Crystal; System; Method; Remark; Result
silylated SiO2 (α-cristobalite, (101) face) with 2.4 –OSi(CH₃)₃ and 2.4 residual OH per nm²; "C atom (in C6H10; bonded to 2 H and 2 C; one of 2 alike) of reacted 3-hexyne (turned into C7H13 (with CH3 from the slab, on Si)), adsorbed at a surface density of 0.61 × 10¹⁴ per cm²"; PBEsol ΔSCF on r2SCAN+rVV10 geometries; "its lab check passed, but had no case like this; one of several forms of this termination; other products may be lower"; binding energy E_b of the carbon 1s level with respect to the vacuum level of the surface without adsorbates (calibrated to one measured line) 289.18 eV
Si(100)-(2×1) with two F atoms per dimer, one at each end; "C atom (in C7H5CoO2; bonded to H, 2 C and Co; one of 5 alike) of reacted CoCp(CO)2 (inserted into a surface Si-Si bond), adsorbed at a surface density of 0.85 × 10¹⁴ per cm²"; r2SCAN ΔSCF on r2SCAN+rVV10 geometries; "its lab check passed, but had no case like this; other products may be lower"; binding energy E_b of the carbon 1s level with respect to the vacuum level of the surface without adsorbates (calibrated to one measured line) 290.49 eV
0.25 ML O(fcc)/Ir(111)-(2×2); "C atom (bonded to 3 H and C; 1.8 Å above the adsorbate-free surface's top heavy atom) of intact adsorbed C2H6, adsorbed at a surface density of 0.98 × 10¹⁴ per cm²"; RPBE ΔSCF on r2SCAN+rVV10 geometries; -; C 1s XPS peak position on a Fermi-referenced binding-energy scale calibrated with one measured line 283.56 eV
clean (10-10) surface of GaN; "C atom (in C3H9Si; bonded to 3 H and Si; C-Si 1.86 Å; one of 2 alike) of the adsorbed product of the step SiMe3(NMe2) → SiMe3* + NMe2*, adsorbed at a surface density of 1.01 × 10¹⁴ per cm²"; PBEsol ΔSCF on r2SCAN+rVV10 geometries; "its lab check passed, but had no case like this; the product may have lower forms"; binding energy E_b of the carbon 1s level with respect to the vacuum level of the surface without adsorbates (calibrated to one measured line) 288.67 eV
clean monoclinic HfO2(-111) surface; "C atom (in C2H3O2; bonded to 2 O and C) of reacted acetic acid (split into C2H3O2 (on Hf) and H (on O)), adsorbed at a surface density of 0.76 × 10¹⁴ per cm²"; HSE06 ΔSCF on r2SCAN+rVV10 geometries; "its lab check passed, but had no case like this; other products may be lower; less sure, as electrons probably drifted into a level that the hole pulls down"; binding energy E_b of the carbon 1s level with respect to the vacuum level of the surface without adsorbates (calibrated to one measured line) 294.30 eV
Rh(111) (clean surface); "C atom (in C4H4S; bonded to H, C and S, and to Rh of the surface) of reacted thiophene (rearranged), adsorbed at a surface density of 1.01 × 10¹⁴ per cm²"; RPBE ΔSCF on r2SCAN+rVV10 geometries; "its lab check passed, but had no case like this; other products may be lower"; C 1s XPS peak position on a Fermi-referenced binding-energy scale calibrated with one measured line 284.13 eV
bare (010) surface of NiSi (space group Pnma, b < a and b < c); C atom (bonded to O and 2 C, and to Si of the surface) of intact adsorbed acetone, adsorbed at a surface density of 0.89 × 10¹⁴ per cm²; RPBE ΔSCF on r2SCAN+rVV10 geometries; "its lab check passed, but had no case like this; the thin slab distorts; the surface is metastable, as it has a lower form"; C 1s XPS peak position on a Fermi-referenced binding-energy scale calibrated with one measured line 285.36 eV
amorphous InGaZnO4 with a surface OH density of 6.9 nm⁻²; "C atom (bonded to 3 H and C; one of 3 alike) of intact adsorbed AlEt3, adsorbed at a surface density of 0.86 × 10¹⁴ per cm²"; r2SCAN ΔSCF on r2SCAN+rVV10 geometries; "its lab check passed, but had no case like this; one small patch, and a learned potential made the glass; the surface is metastable, as it has a lower form; at best metastable, as a reacted form is lower"; binding energy E_b of the carbon 1s level with respect to the vacuum level of the surface without adsorbates (calibrated to one measured line) 289.07 eV
bare α-Al2O3(0001); "C atom (in C3H9Si; bonded to 3 H and Si; C-Si 1.90 Å) of the adsorbed product of the step SiMe3Cl → SiMe3* + Cl*, coverage 0.73 per nm²"; r2SCAN ΔSCF on r2SCAN+rVV10 geometries; "its lab check passed, but had no case like this; the product may have lower forms"; binding energy E_b of the carbon 1s level with respect to the vacuum level of the surface without adsorbates (calibrated to one measured line) 289.51 eV
gaseous trimethoxy(propyl)silane (Si(nPr)(OMe)3); "C atom (bonded to 3 H and O; one of 3 alike), in the isolated-molecule limit"; HSE06 ΔSCF on r2SCAN+rVV10 geometries; -; "C 1s core ionization energy (vacuum-level reference, calibrated using one measured peak) 292.13 eV; ΔBE(C 1s) vs. gas-phase CH4 (reference C bonded to 4 H) 1.29 eV"
Cu(111) (clean surface); "C atom (bonded to H, N and 2 C; one of 2 alike) of intact adsorbed SiH3(NiPr2), adsorbed at a surface density of 1.14 × 10¹⁴ per cm²"; RPBE ΔSCF on r2SCAN+rVV10 geometries; "its lab check passed, but had no case like this; at best metastable, as a reacted form is lower; the hole is probably overscreened in this small cell"; C 1s XPS peak position on a Fermi-referenced binding-energy scale calibrated with one measured line 285.68 eV
clean C54 TiSi2(001) surface; C atom (bonded to O and 2 C) of intact adsorbed acetylacetone (enol), adsorbed at a surface density of 0.64 × 10¹⁴ per cm²; r2SCAN ΔSCF on r2SCAN+rVV10 geometries; "its lab check passed, but had no case like this; the thin slab distorts; the surface is metastable, as it has a lower form"; C 1s XPS peak position on a Fermi-referenced binding-energy scale calibrated with one measured line 286.22 eV
Co(0001) (clean surface); "C atom (in C8H10O2Ru; bonded to O and Ru, and to 3 Co of the surface; one of 2 alike) of the adsorbed product of the step Ru(dmbd)(CO)3 → Ru(dmbd)(CO)2* + CO* (dmbd = 2,3-dimethylbutadiene), adsorbed at a surface density of 1.19 × 10¹⁴ per cm²"; PBEsol ΔSCF on r2SCAN+rVV10 geometries; "its lab check passed, but had no case like this; the product may have lower forms"; C 1s XPS peak position on a Fermi-referenced binding-energy scale calibrated with one measured line 285.49 eV
structurally distorted (100)-oriented cubic TaN with a bare surface; "C atom (in C3H9Si; bonded to 3 H and Si; one of 3 alike) of reacted SiHMe3 (split into C3H9Si (on N) and H (on Ta)), adsorbed at a surface density of 0.65 × 10¹⁴ per cm²"; r2SCAN ΔSCF on r2SCAN+rVV10 geometries; "its lab check passed, but had no case like this; the thin slab distorts; the surface is metastable, as it has a lower form; the slab is probably too thin, so it may be 0.4 eV off; other products may be lower"; C 1s XPS peak position on a Fermi-referenced binding-energy scale calibrated with one measured line 285.08 eV
Mo(110)-(2×1) with 0.5 ML of O in threefold hollow sites; "C atom (in C6H18N3Ti; bonded to 3 H and N; one of 6 alike) of the adsorbed product of the step Ti(NMe2)4 → Ti(NMe2)3* + NMe2*, adsorbed at a surface density of 0.89 × 10¹⁴ per cm²"; RPBE ΔSCF on r2SCAN+rVV10 geometries; "its lab check passed, but had no case like this; the product may have lower forms"; C 1s XPS peak position on a Fermi-referenced binding-energy scale calibrated with one measured line 285.38 eV
Ru(0001) with 1 ML of H in fcc sites; "C atom (in C3H2CoNO4; bonded to O and Co; one of 3 alike) of reacted Co(CO)3(NO) (turned into C3HCoNO4 (with H from the slab, on H and Ru)), adsorbed at a surface density of 0.99 × 10¹⁴ per cm²"; RPBE ΔSCF on r2SCAN+rVV10 geometries; "its lab check passed, but had no case like this; other products may be lower"; C 1s XPS peak position on a Fermi-referenced binding-energy scale calibrated with one measured line 286.25 eV
(0001) face of beta-Si3N4 bearing 6.0 NH2 and 6.0 NH species per square nanometre; "C atom (in C5H15N2Si; bonded to 3 H and N; one of 4 alike) of the adsorbed product of the step N-H* + SiMe2(NMe2)2 → N-SiMe(NMe2)2* + CH4, adsorbed at a surface density of 0.67 × 10¹⁴ per cm²"; HSE06 ΔSCF on r2SCAN+rVV10 geometries; "its lab check passed, but had no case like this; the product may have lower forms"; binding energy E_b of the carbon 1s level with respect to the vacuum level of the surface without adsorbates (calibrated to one measured line) 289.84 eV
adsorbate-free CoSi2(111) cut to expose an intact Si-Co-Si sandwich layer; "C atom (bonded to H, C and S, and to Si of the surface; one of 2 alike) of intact adsorbed thiophene, adsorbed at a surface density of 0.91 × 10¹⁴ per cm²"; r2SCAN ΔSCF on r2SCAN+rVV10 geometries; its lab check passed, but had no case like this; C 1s XPS peak position on a Fermi-referenced binding-energy scale calibrated with one measured line 284.50 eV
clean monoclinic ZrO2(-111) surface; "C atom (bonded to 3 F and C; one of 2 alike) of intact adsorbed hexafluoroacetylacetone (enol), adsorbed at a surface density of 0.75 × 10¹⁴ per cm²"; r2SCAN ΔSCF on r2SCAN+rVV10 geometries; "its lab check passed, but had no case like this; at best metastable, as a reacted form is lower"; binding energy E_b of the carbon 1s level with respect to the vacuum level of the surface without adsorbates (calibrated to one measured line) 297.28 eV
clean (10-10) surface of AlN; "C atom (in C5H7O2; bonded to 3 H and C; C-C 1.53 Å) of reacted acetylacetone (enol) (split into C5H7O2 (on Al and N) and H (on N)), adsorbed at a surface density of 1.08 × 10¹⁴ per cm²"; HSE06 ΔSCF on r2SCAN+rVV10 geometries; "its lab check passed, but had no case like this; other products may be lower"; binding energy E_b of the carbon 1s level with respect to the vacuum level of the surface without adsorbates (calibrated to one measured line) 288.67 eV
bare diamond(100), with symmetric dimers (2×1); -; r2SCAN ΔSCF on r2SCAN+rVV10 geometries; -; interior C 1s XPS peak position (ca. 3 Å deep) on a vacuum-referenced binding-energy scale calibrated with one measured line 290.95 eV
gaseous trichloro(methyl)silane (SiMeCl3); C atom (bonded to 3 H and Si), in the isolated-molecule limit; r2SCAN ΔSCF on r2SCAN+rVV10 geometries; -; "C 1s core ionization energy (vacuum-level reference, calibrated using one measured peak) 290.89 eV; ΔBE(C 1s) vs. gas-phase CH4 (reference C bonded to 4 H) 0.05 eV; initial-state contribution to the C 1s core-level shift relative to C bonded to 4 H in gas-phase CH4 0.92 eV; final-state effect on the C 1s core-electron binding energy shift from C bonded to 4 H in gaseous CH4 -0.87 eV"
TiN(111) with a complete O monolayer at the would-be N positions and 1/3 ML of H bound to O; "C atom (in C4H8O; bonded to 3 H and C) of reacted butanal (turned into C4H9O2 (with OH from the slab, on Ti)), adsorbed at a surface density of 1.08 × 10¹⁴ per cm²"; PBEsol ΔSCF on r2SCAN+rVV10 geometries; "its lab check passed, but had no case like this; an idealized termination; other products may be lower; the hole is probably overscreened in this small cell"; C 1s XPS peak position on a Fermi-referenced binding-energy scale calibrated with one measured line 285.48 eV
W(110) (clean surface); "C atom (in C6H5S; bonded to H and 2 C, and to W of the surface; C-C 1.44 to 1.47 Å, C-surface W 2.20 Å; one of 2 alike) of reacted PhSH (split into C6H5S (on W) and H (on W)), adsorbed at a surface density of 0.88 × 10¹⁴ per cm²"; r2SCAN ΔSCF on r2SCAN+rVV10 geometries; "its lab check passed, but had no case like this; other products may be lower"; C 1s XPS peak position on a Fermi-referenced binding-energy scale calibrated with one measured line 283.94 eV